Simulation summary

crystal & symmetry & method & result \\
\hline
Al1 In1 S4 Zn1 & I-4 & r2SCAN & electronic dielectric constant 5.10; lowest optical phonon frequency at Γ 91 cm⁻¹; frequency of the highest optical mode at the Γ point (LO–TO splitting included) 475 cm⁻¹; mean polar phonon frequency 176 cm⁻¹ \\
PrGaO3 & Pnma & r²SCANh & electronic dielectric constant 4.32; lowest optical phonon frequency at Γ 89 cm⁻¹; frequency of the highest optical mode at the Γ point (LO–TO splitting included) 719 cm⁻¹ \\